DFT results

Q: What does PBE give for the tin germanide SnGe [#216] (+0.5% [111] uniaxial strain)?
A: The density of states within about 0.2 eV of the Fermi level is 0.060 states/eV per atom, the energy relative to the unstrained cell is 0.143 meV/atom and the uniaxial stress, positive in tension is 0.388 GPa.

Q: What does PBE give for the platinum palladium nickel silicide PtPdNi₂Si₄ [#6] (biaxially strained by +2% in the (100) plane, cell otherwise fixed)?
A: The density of states within about 0.2 eV of the Fermi level is 0.301 states/eV per atom, the energy relative to the unstrained cell is 11.84 meV/atom and the mean in-plane stress, positive in tension is 6.606 GPa.

Task: estimate the PBEsol result for Al4 As2 N1 Sb1 [#25].
Answer: density of states within about 0.2 eV of the Fermi level 0.073 states/eV per atom

Q: What does r²SCAN give for Ir2Co3 [Immm] (-2.25% biaxial strain in the (001) plane)?
A: The density of states within about 0.2 eV of the Fermi level is 0.991 states/eV per atom, the spin polarisation near the Fermi level is -36.47 % and the largest spin moment on one atom is 1.958 μB.

Q: What does PBE+D3(BJ) give for a 2D sheet of S1 Se1 Te6 V4?
A: The density of states within about 0.2 eV of the Fermi level is 0.635 states/eV per atom, the spin polarisation near the Fermi level is -19.25 % and the largest spin moment on one atom is 0.936 μB.

Q: What does r²SCAN give for the Co-Ag-Zn compound CoAgZn₂ [#123] (biaxially strained by +1% in the (001) plane, cell otherwise fixed) (remark: doubtful)?
A: The density of states within about 0.2 eV of the Fermi level is 0.453 states/eV per atom.

Task: estimate the LDA result for the Nb-Mo-Ru-Co compound NbMoRuCo [#47] (under biaxial strain of -2.4% in the (001) plane).
Answer: density of states within about 0.2 eV of the Fermi level 1.032 states/eV per atom and mean Fermi velocity 4.372 10⁵ m/s

Q: What does RPBE give for Ge1 Ni4 Si3 [#6]?
A: The density of states within about 0.2 eV of the Fermi level is 0.299 states/eV per atom.

Task: estimate the revPBE result for the Ta-Rh-Ir-Co compound TaRhIrCo [#47].
Answer: density of states within about 0.2 eV of the Fermi level 0.622 states/eV per atom and mean Fermi velocity 4.010 10⁵ m/s

Q: What does revPBE give for a 2D sheet of Au1 Ga1 Se1 Te1?
A: The density of states within about 0.2 eV of the Fermi level is 0.613 states/eV per atom.

Q: What does r²SCAN give for C1 Si3 Sn4 [#156]?
A: The density of states within about 0.2 eV of the Fermi level is 0.268 states/eV per atom.

Q: What does PBE give for the hafnium molybdenum sulfide HfMoS₅ [#107] (at 1 gigapascals)?
A: The density of states within about 0.2 eV of the Fermi level is 0.534 states/eV per atom.

Q: What does PBEsol give for RhHgPb4 [I422]?
A: The density of states within about 0.2 eV of the Fermi level is 0.564 states/eV per atom.

Q: What does PBEsol give for Fe₃Si (triiron silicide) [#223] (remark: doubtful)?
A: The density of states within about 0.2 eV of the Fermi level is 0.811 states/eV per atom.

Q: What does PW91 give for orthorhombic palladium monosilicide?
A: The density of states within about 0.2 eV of the Fermi level is 0.256 states/eV per atom.

Task: estimate the PBE result for a 2D sheet of Pd2 Se1 Te1.
Answer: density of states within about 0.2 eV of the Fermi level 1.024 states/eV per atom

Task: estimate the PBEsol result for the strontium ruthenium tin oxide Sr₂RuSnO₆ [#87] (+3% [110] uniaxial strain).
Answer: density of states within about 0.2 eV of the Fermi level 0.456 states/eV per atom, spin polarisation near the Fermi level -99.46 %, largest spin moment on one atom 1.383 μB, energy relative to the unstrained cell 6.901 meV/atom and uniaxial stress, positive in tension 5.992 GPa

Task: estimate the revPBE result for the Fe-Co compound Fe₃Co₄ [#166] (+2.4% [11-20] uniaxial strain).
Answer: density of states within about 0.2 eV of the Fermi level 1.651 states/eV per atom

Q: What does r²SCAN give for the iridium platinum nickel silicide IrPt₂NiSi₄ [#6] (under biaxial strain of +3% in the (100) plane)?
A: The density of states within about 0.2 eV of the Fermi level is 0.260 states/eV per atom.

Task: estimate the PBEsol result for ZrTi2N3 [Immm] (-0.5% biaxial strain in the (001) plane).
Answer: density of states within about 0.2 eV of the Fermi level 0.407 states/eV per atom, energy relative to the unstrained cell 0.998 meV/atom and mean in-plane stress, positive in tension -2.895 GPa

Q: What does PBE give for the Pd-La-Tl-Ga compound Pd₃La₃TlGa₂ [#143] (same cell size and shape as Mg₃La₃TlGa₂)?
A: The density of states within about 0.2 eV of the Fermi level is 0.986 states/eV per atom.

Q: What does PBE give for L12 MnNi3 [Pm-3m]?
A: The density of states within about 0.2 eV of the Fermi level is 1.024 states/eV per atom, the spin polarisation near the Fermi level is 5.79 % and the largest spin moment on one atom is 3.116 μB.
In experiments on MnNi3 (Pm-3m), the ordered moment is 3.18 μB (for Mn, ordered alloy, average Mn moment).

Task: estimate the BLYP result for MAX-phase Mo₂GaC.
Answer: density of states within about 0.2 eV of the Fermi level 0.560 states/eV per atom

Task: estimate the PBE result for the Ga-Sn compound GaSn₃ [#225] (at 3 gigapascals).
Answer: density of states within about 0.2 eV of the Fermi level 0.572 states/eV per atom